{"formula": "Na2PtI6", "sg": "R-3", "case": "uniaxial strain ε = -3% along [11-20]", "xc": "rVV10", "strain-induced change in total energy [meV per atom]": 1.925, "axial stress under uniaxial loading (tensile positive) [GPa]": -0.587}
{"formula": "Y2LuAlO6", "sg": "R-3", "case": "+2% equibiaxial strain in (10-10), other strain components zero", "xc": "r2SCAN", "strain-induced change in total energy [meV per atom]": 9.837, "average in-plane stress (tensile positive) [GPa]": 6.232}